DFT results

| crystal | symmetry | system | method | remark | closest Br-Al contact [Å] | closest Br-Ir contact [Å] |
|---|---|---|---|---|---|---|
| IrAl | Pm-3m | Br_i defect, other low-energy Br position, 2 Al + 4 Ir coordination, distance to nearest ideal Al site 1.57 Å | r2SCAN | the real crystal is probably full of vacancies, unlike this ideal one | 2.17 | 2.26 |